PBE0-D3(BJ)/SMD//B3LYP-D4 run on Zr–O bond cleavage in Zr(OH)3-OZr(OH)3 (a cluster model of ZrO2) by HF2⁻ in aqueous solution, with 3 extra explicit water molecules and 1 M etchant, route where the new group first attaches to the metal (remark: this method missed its lab check; includes the metal's uptake of water; the metal may hold too few waters; forms with a further bridge, which can be much lower, were left out) finished: ΔG of the reactant complex vs. separated reactants (25 °C) = -21.7 kJ/mol, ΔG of TS1 for Zr-F bond formation at 25 °C with respect to the separate reactants = -2.6 kJ/mol, relative free energy ΔG of IM1 at 25 °C (bond still intact, new ligand other than water at the metal centre, separated reactants taken as zero) = -73.5 kJ/mol, ΔG‡(TS2) with respect to the separated reactants for Zr–F bond formation at 25 °C = -39.3 kJ/mol, Gibbs free energy of the second intermediate (bond intact, new non-water ligand on the metal) relative to the separated reactants at 25 °C = -100.3 kJ/mol, Gibbs free energy of TS3 (2 H transfers) relative to the separated reactants at 25 °C = -64.9 kJ/mol
PBE0-D3(BJ)/SMD//B3LYP-D4 run on aqueous oxidation of the Si-Si bond of SiH(OH)-SiH2 in the ring SiH(OH)(SiH2)4 (a cluster model of amorphous silicon) by HO2⁻, 3 more waters included explicitly, 1 mol dm⁻³ etchant, oxidation proceeds stepwise (remark: this method missed its lab check) finished: ΔG of the reactant complex vs. separated reactants (25 °C) = -16.5 kJ/mol, ΔG of TS1 for Si-O bond formation at 25 °C with respect to the separate reactants = 17.2 kJ/mol, G(adduct intermediate) − G(separated reactants) at 25 °C = -3.5 kJ/mol, G_rel of TS2 (Si–O formation + Si–Si scission + O–O scission + H transfer, 25 °C, zero at isolated reactants) = 0.8 kJ/mol, ΔG_PC relative to isolated reactants (T = 25 °C) = -514.4 kJ/mol